Calculated properties

compound; symmetry; method; result
Mg3Cu8Ge; R3m; r2SCAN; "copper 3d density of states at the Fermi energy per eV per copper atom 0.11; germanium 4s density of states at the Fermi energy per eV per germanium atom 0.038; germanium 4p density of states at the Fermi energy per eV per germanium atom 0.71"
monoclinic ScFr3O3; C2/m, monoclinic; r2SCAN+rVV10; atomic volume 25.9 A^3/atom